Simulation summary

| Formula | Symmetry | Case | Functional | Remark | Result |
|---|---|---|---|---|---|
| PtNi | Pm-3m | - | DFT (PBEsol) | - | mean atomic volume 12.8 Å3/atom |
| CuGeC | P3 | - | DFT (r2SCAN) | - | mean atomic volume 15.1 Å3/atom |
| TaPtNiTe2 | Pnma | - | r²SCAN+rVV10 | - | mean atomic volume 21.0 Å3/atom |
| Ni3GeS5 | R-3m | - | r²SCAN+rVV10 | the magnetic order is undecided | net magnetization 0.00 Bohr magnetons per atom |
| Gd2Sr2O5 | R3m | - | DFT (r2SCAN) | - | ρ 6.51 g cm⁻³; formation energy with respect to competing phases 136 meV/atom; cohesive energy 6.13 eV/atom |
| ScAuMgSiS4 | R-3 | - | r²SCAN+rVV10 | - | net magnetization 0.00 Bohr magnetons per atom |
| Ba2V2Se5 | I4/mmm | - | DFT (r2SCAN) | - | maximum local magnetic moment 2.02 μ_B; saturation magnetic polarisation J_s 0.20 T; spin polarization ratio at the Fermi energy (absolute value) 1 %; energy change from FM to the most stable non-FM ordering 27 meV per magnetic atom |
| AlMn2Sc | I4/mmm | - | DFT (r2SCAN) | - | ρ 4.65 g cm⁻³; formation energy with respect to competing phases 88 meV/atom; cohesive energy 3.74 eV/atom; total DOS at the Fermi energy 0.70 per eV per atom |
| (010) CsSeO2F surface | Pnma | - | DD-RSH-CAM, as a correction to r²SCAN | about 0.7 eV less on a face of like energy | ionization energy (IE) calculated with the DD-RSH-CAM hybrid functional 8.65 eV; electron affinity (EA) from the DD-RSH-CAM hybrid functional 2.32 eV |
| CuIrNi | P4/nmm | - | DFT (r2SCAN) | - | ρ 14.30 g cm⁻³; formation energy with respect to competing phases 49 meV/atom; cohesive energy 5.19 eV/atom; total DOS at the Fermi energy 0.69 per eV per atom |
| MgB3N3Se | P-3 | - | DFT (r2SCAN) | - | ρ 2.68 g cm⁻³; formation energy with respect to competing phases 25 meV/atom; cohesive energy 6.03 eV/atom |
| FeCuY2O5 | Pmn2_1 | - | hybrid DFT (HSE06) | - | ΔE_f -2.65 eV/atom |
| GaTlTe2 | P2_1/c | NSP calculation | r²SCAN+rVV10 | - | ΔE_f -0.41 eV/atom |
| HfGe3 | Imma | - | DFT (r2SCAN) | - | ΔE_f -0.31 eV/atom |
| MgLiH3 | Cmcm | - | DFT (r2SCAN) | - | ΔE_f -0.30 eV/atom |
| WZnO3 | C2/m | - | r²SCAN+U | - | formation energy with respect to competing phases 89 meV/atom |
| half-Heusler ScNiSb | F-43m | - | DFT (r2SCAN) | - | ρ 6.67 g cm⁻³; formation energy with respect to competing phases -239 meV/atom; cohesive energy 4.73 eV/atom |
| CoNbF6 | I4/mmm | - | r²SCAN+U | - | ρ 4.09 g cm⁻³; formation energy with respect to competing phases 114 meV/atom |
| Re2LaAs5 | P-1 | NSP calculation | r²SCAN+rVV10 | - | ρ 8.92 g cm⁻³; cohesive energy 4.97 eV/atom; total DOS at the Fermi energy 0.126 per eV per atom |
| Mg3WN4 | Pmn21 | - | DFT (r2SCAN) | - | ρ 5.05 g cm⁻³; formation energy with respect to competing phases -153 meV/atom; cohesive energy 5.11 eV/atom |
| Ta2NiO4Se2 | P21/c | - | r²SCAN+rVV10 | - | mean atomic volume 14.6 Å3/atom |
| CaGe2 | P-3m1 | - | DFT (r2SCAN) | - | ΔE_f -0.54 eV/atom |
| Ag5H2F12 | C2/m | - | DFT (r2SCAN) | - | K_0 47 GPa |
| ReCe2N3 | Immm | - | DFT (r2SCAN) | - | net magnetization 0.00 Bohr magnetons per atom |